Computed values

DFT-r2SCAN run on Pbcn HfO2, clamped to the polar phase's (011) plane at +2% biaxial strain, in its own lowest orientation (remark: not checked against measurements) finished: ΔE vs. polar Pca21 film = 41.8 meV per formula unit
HISS run on V_O in a-Ga2O3, 180-atom sample no. 4 (remark: a learned potential made the glass; not checked against measurements; corrected for the glass's own relaxation; a lower path may be missing) finished: minimax barrier for long-range diffusion starting at the lowest-energy site, charge state +2 = 1.85 eV
r2SCAN+rVV10 run on antipolar orthorhombic (Pbca) ZrO2 doped with 3.12 cat.% Mg, charge-compensated by oxygen vacancies on 1.56% of the O sites, clamped to the polar phase's (001) plane at -3% biaxial strain, in its own lowest orientation, one quasi-random Zr31MgO63 cell finished: effective coordination of Mg atoms = 5.8, average bond distance of Mg to its bonded neighbors = 2.122 Å, effective coordination of Zr atoms = 6.7, average bond distance of Zr to its bonded neighbors = 2.138 Å, effective coordination of O atoms = 3.4, average bond distance of O to its bonded neighbors = 2.136 Å
DD-RSH-CAM run on zinc-blende GeSi [F-43m], interstitial C finished: minimum C–Si interatomic distance in charge state +1 = 1.82 Å, minimum C–Si interatomic distance in charge state 0 = 1.77 Å, minimum C–Si interatomic distance in charge state -1 = 1.77 Å
B3LYP-D4/C-PCM run on intermediate in the aqueous cleavage of the Si-Ge bond of Si(OSiH3)(GeH3)2-GeH3 (a cluster model of SiGe under its native oxide) by water, 3 further explicit waters, in pure water, direct path with no adduct; at this point: with the bond broken and a new group on the center finished: Si–Ge distance to the leaving group = 4.108 Å
r2SCAN ΔSCF on r2SCAN+rVV10 geometries run on bare (110)-oriented surface of rutile-structured SnO2, O atom (in ClMoO2; bonded to Mo, and to Sn of the surface) of the adsorbed product of the step MoO2Cl2 → MoO2Cl* + Cl*, coverage 0.78 per nm² (remark: not checked against measurements; the product may have lower forms) finished: O 1s CLS in the initial-state approximation, relative to O bonded to Mo in isolated MoO2Cl2 molecules = 0.43 eV
PBE0-D3(BJ)//ωB97X-D3(BJ) run on gas-phase dissociative ionization e⁻ + AsCl2(NHtBu) → AsCl(NHtBu) + Cl⁺ + 2 e⁻ (remark: not checked against measurements) finished: thermochemical onset at 0 K = 16.30 eV
r2SCAN molecular dynamics run on (111) face of silicon with every top atom singly terminated by hydrogen and a subsequent HF loading of 0.9 nm⁻², recoil ejection of SiF from the surface, kick along the outward normal to the group SiF as a whole, which has 3 Si-Si bonds to the surface and whose Si lies 1.63 Å below the highest atom, 1.15 nm² cell at 0 K, one trajectory after a recoil of 9.024 eV finished: local moment μ(SiF) (within atomic spheres, t = 121.26 fs) = 0.31 Bohr magnetons
LAK + Landauer transport run on the asymmetric 45.0° tilt grain boundary about [110], (-2 2 7)/(-5 5 3) in bcc Mo (remark: the same calculation in r2SCAN missed its lab check) finished: resistance–area product (RA) = 1.15 fΩ m², average reflection probability R for electrons incident from the (-2 2 7) grain = 57.6 %, average reflection probability R for electrons incident from the (-5 5 3) grain = 57.1 %, area-normalised Landauer conductance, G/A = 0.5001 ×10¹⁵ S/m²
transition-state theory on ωB97M-V//r2SCAN+rVV10 run on amorphous SiO2 with 4.1 OH per nm², reaction O-H* + Ru(EtCp)2 → O-Ru(EtCp)* + EtCpH (Ru(EtCp)2 = bis(ethylcyclopentadienyl)ruthenium) at a full inhibitor layer of 2,2,6,6-tetramethyl-3,5-heptanedione (enol) (bound by Hthd + OH* → C11H19O2* + H2O; 1.4 per nm²), less one molecule per cell,, 1.45 nm² cell, gas at 10 Pa (remark: not checked against measurements; one patch of a glass that a learned potential made; the slab has a lower form; with estimated vibrations) finished: Ea(from adsorbed state, 250 °C) in the Arrhenius rate law = 1.80 eV, log10 of the forward rate constant from the adsorbed state (s⁻¹) at 250 °C = -4.1, log10(k_rev/s⁻¹) at 250 °C = 4.1, Arrhenius activation energy of the gaseous product's desorption step, 250 °C = 1.91 eV, log10 k_des (k_des in s⁻¹) for the gaseous product at 250 °C = -2.8, log10 of forward reaction events per site per second at 250 °C, disregarding the reverse reaction = -8.7
transition-state theory on PBEsol with r2SCAN+rVV10's prefactor run on single Cu adatom at an Al-substituted A-type step of Cu(111), with every second edge atom replaced by Al (remark: the same calculation in r2SCAN+rVV10 missed its lab check on barriers; the added element's arrangement is assumed) finished: step-edge diffusion hop rate per path along the lower side of the step at 25 °C = 1.1e+06 s⁻¹, step-edge diffusion hop rate per path along the lower side of the step at 100 °C = 2.3e+07 s⁻¹, step-edge diffusion hop rate per path along the lower side of the step at 250 °C = 7.4e+08 s⁻¹, step-edge diffusion hop rate per path along the lower side of the step at 400 °C = 5e+09 s⁻¹
B2GP-PLYP-D3(BJ)//ωB97X-D3(BJ) run on gas-phase dissociative electron attachment e⁻ + SnMe3(OSiMe3) → SnMe3 + OSiMe3⁻ (remark: not checked against measurements) finished: thermochemical onset at 0 K = 1.49 eV